Simulation summary

[mBJ] trigonal indium scandium aluminum nitride InScAlN3 in P3m1, zinc substituting for aluminum (Zn_{Al}), 1 in 4: net spin moment of the cell = 1 μB, largest spin moment on one atom = 0.194 μB
[DFT (LDA)] tetragonal lithium beryllium arsenide LiBeAs in P4/nmm, neutral hydrogen interstitial defect (H_{i}), 48-atom cell (remark: doubtful): net spin moment of the cell = 0.367 μB, largest spin moment on one atom = 0.042 μB